According to PBEsol, the polar Pca2₁ phase of Hf0.5Zr0.5O2 with 3.12 cat.% Sr and compensating vacancies on 1.56% of O sites (coherent with the (111) plane of the polar phase at -3% biaxial strain, in its own most stable orientation, one SQS supercell (Zr16Hf15SrO63)) (remark: not checked against measurements) has a total energy relative to the ferroelectric orthorhombic (Pca2_1) film of -0.2 meV per formula unit.
At the LDA level, the polar Pca2₁ phase of HfO2 with 6.25 cat.% La and compensating vacancies on 1.56% of O sites (coherent with the (111) plane of the polar phase at 0% biaxial strain, in its own most stable orientation, one SQS supercell (Hf30La2O63)) (remark: not checked against measurements) shows a total energy relative to the ferroelectric orthorhombic (Pca2_1) film of 0.0 meV per formula unit.